First-principles data

SnIn3La4 in I4/mmm, no. 139; r2SCAN (remark: elastically unstable); elastic constant (C11): 76.9 GPa; elastic constant (C12): 30.6 GPa; elastic constant (C13): 47.9 GPa; elastic constant (C33): 56.1 GPa; elastic constant (C44): 31.3 GPa; elastic constant (C66): -7.9 GPa
Ge5Se6 in C2/m, no. 12; r2SCAN; mean Bader basin volume (Ge): 17.0 Å³; mean Bader basin volume (Se): 27.7 Å³
ScNiBaS3 in P-1, no. 2; r2SCAN; band centre from the valence band top (filled shells, S 3p): -3.53 eV
Bi2La6ON in Fm-3m, no. 225; r²SCAN+rVV10; permittivity at 633 nm (ε1): -0.41; permittivity at 633 nm (ε2): 7.4
Bi2Sn3PtCa3 in P-62m, no. 189; r²SCAN+rVV10; field gradient Vzz (Ca): 0.56 ×10²¹ V/m²; field gradient's asymmetry (Ca): 0.91; quadrupole coupling size (Ca): 0.549 MHz; highest NQR line (Ca): 0.107 MHz; field gradient Vzz (Sn): -12.9 ×10²¹ V/m²; field gradient's asymmetry (Sn): 0.30
PdPtSn in P63/mmc; r2SCAN; mean Bader basin volume (Pd): 16.3 Å³; mean Bader basin volume (Pt): 19.8 Å³; mean Bader basin volume (Sn): 15.1 Å³
Hg2PbO4 in C2/m, no. 12; r2SCAN; electron mass (at 23° from c): 0.24 m_e; electron mass (at 20° from [101]): 0.33 m_e; electron mass (along b): 0.48 m_e
Ir5MoNb4 in P4/mmm, no. 123; r2SCAN; unscreened plasma energy of free electrons: 7.43 eV; least unscreened plasma energy over polarisations: 6.68 eV; lowest plasmon: 13.40 eV; sunlight absorbed by an opaque piece: 36 %; daylight through a 10 nm film: 13 %; width of hyperbolic range: 0.00 eV